Simulation summary

r2SCAN+rVV10 gives the band of the bend of CH bonded to two C and Hf (mixed with the C-C stretch of CH bonded to two C and Hf; the 4th highest in wavenumber of 6 such; 2 modes per cell) at the reacting site before the step O-H* + (O)2Hf(C5H5)(NMe2)* → (O)3Hf(C5H5)* + HNMe2 (earlier: HfCp(NMe2)3 binds at O-H and loses NMe2 as HNMe2, then the grafted group loses NMe2 as HNMe2 to another O-H) on amorphous SiO2 with 4.1 OH per nm² (1.5 nm² cell) (remark: one small patch, and a learned potential made the glass) a proportion of the band due to the named motion of 45 %.